Formula & Symmetry & Case & Functional & Remark & Result \\
\hline
manganese ruthenium germanide MnRuGe & C2/m & - & r2SCAN meta-GGA & - & shear modulus 65 GPa; Young's modulus E 172 GPa \\
Rh-Ir-In compound RhIrIn$_2$ & Fm$\bar{3}$m & (111) slab & r2SCAN meta-GGA & - & electron work function 4.68 eV \\
magnesium molybdenum nitride Mg$_3$MoN$_4$ & Pmn2$_1$ & - & r2SCAN meta-GGA & without LO-TO splitting & highest-frequency Γ mode without LO–TO splitting 882 cm⁻¹ \\
Ba2BiO4 & I4/mmm & - & Meep, on r2SCAN & - & contrast for dense lines and spaces on the mask 100 %; reticle-induced offset in best focus between two pitches 11.0 nm \\
nickel stannate (NiSnO$_3$) & R$\bar{3}$ & - & r2SCAN+U & - & maximum magnetic moment on an individual atom 1.71 Bohr magnetons; saturation magnetization 0.00 T; magnetic energy difference ΔE = E$_{other}$ − E$_{FM}$ (lowest-energy other order) -2 meV per magnetic atom \\
AlNaP$_2$S$_6$ & Fdd2 & - & HSE06, without spin-orbit coupling & - & calculated absorber energy bandgap (E$_g$) in the photodiode 3.71 eV \\
lanthanum aluminum oxide La$_3$AlO$_6$ & Cmc2$_1$ & - & r2SCAN+rVV10, for one domain at 0 K & - & absolute value of the piezoelectric charge constant d$_{33}$ along the c axis 0.6 pC/N \\
lithium gadolinium ruthenium oxide LiGd$_2$RuO$_6$ & P2$_1$/c & - & HSE06 hybrid DFT & without scattering by spins & lattice thermal conductivity along the a axis at 300 K from the Boltzmann transport equation with HSE06 2.80 W/m·K; lattice contribution to the thermal conductivity along b at 300 K (Boltzmann transport, HSE06 hybrid functional) 2.86 W/m·K; lattice thermal conductivity along the c axis at 300 K (BTE, HSE06) 2.89 W/m·K; mean phonon thermal conductivity κ$_{ph}$ at 300 K for isotopically pure material (Boltzmann transport, HSE06) 2.88 W/m·K; BTE-calculated κ$_{latt}$ in the direction of easiest heat flow at 300 K (DFT-HSE06) 2.95 W/m·K \\
GaSrAsO & P6$_3$mc & - & Boltzmann equation in r2SCAN & - & off-diagonal share of the lattice thermal conductivity at 300 K from r2SCAN Boltzmann transport 0.66 %; ratio of κ$_L$ in the most conductive direction to that in the least conductive at 300 K (Boltzmann transport, r²SCAN) 2.17; r2SCAN BTE phonon thermal conductivity κ$_{ph}$ in the direction of poorest heat conduction at 300 K 4.92 W/m·K; r2SCAN Boltzmann-equation mean phonon linewidth relative to frequency at 300 K 0.91 %; κ$_l$,avg at T = 300 K (r²SCAN) 8.75 W/m·K \\
K2ZnO2 & Ibam & - & strained cells' levels (r2SCAN, without spin-orbit coupling) & - & conduction-band deformation potential 3.3 eV \\
GeNb$_2$O$_6$ & C2/c & - & HSE06 hybrid DFT & - & V/N 12.6 Å³/atom \\
vanadium monoxide (VO) & Pmmn & temperature: 300, mass of: O, mass: 51.0 & Boltzmann equation in r2SCAN+U, with O's mass set to 51 & without scattering by spins & lattice thermal conductivity along the b axis at 300 K (BTE, r2SCAN+U) with the atomic mass of one element modified 62.94 W/m·K; lattice thermal conductivity along the c axis at 300 K (BTE, r2SCAN+U, one element's mass altered) 61.30 W/m·K \\